When fluorine substituting for oxygen in amorphous indium zinc oxide with In:Zn = 1:2 (charge +1, as a fluoride ion, with F bonded to Zn at 2.13 Å, Zn at 2.19 Å, Zn at 2.20 Å, Zn at 2.36 Å, Zn at 2.46 Å) is calculated with r²SCAN (remark: a learned potential made the glass), the harmonic frequency of the defect's highest localized mode with the host clamped is 282 cm-1 and the Bader charge of that F is -0.82 e.
When F_O in a-InGaZnO4 (q = +1, fluoride, d(F–Ga) = 1.96 Å, d(F–Zn) = 1.96 Å) is calculated with r²SCAN (remark: a learned potential made the glass), the harmonic frequency of the defect's highest localized mode with the host clamped is 459 cm-1 and the Bader charge of that F is -0.80 e.
We ran r²SCAN on F_i defect in amorphous In-Ga-Zn oxide, cation ratio In:Ga:Zn = 4:2:3 (charge: -1, species: fluoride, F neighbors: Zn 2.14 Å, In 2.26 Å, In 2.30 Å) (remark: a learned potential made the glass) and found that its harmonic frequency of the defect's highest localized mode with the host clamped is 295 cm-1 and its Bader charge of that F is -0.80 e.
We ran r²SCAN on fluorine substituting for oxygen in amorphous indium gallium oxide with In:Ga = 1:1 (q = +1, fluoride, d(F–Ga) = 1.90 Å, d(F–In) = 2.25 Å) (remark: a learned potential made the glass) and found that its harmonic frequency of the defect's highest localized mode with the host clamped is 434 cm-1 and its Bader charge of that F is -0.80 e.